Calculated properties

perovskite SrTiO3 with 4 Ca for Sr in 8 formula units, one quasi-random cell, (111) film at -2% biaxial strain, space group P1 by DFT-LDA (remark: not checked against measurements; the perovskite cell's tilts and polarity may come from its cation order) -> strain energy E$_{strain}$ relative to the zero-stress cell 48.4 meV per formula unit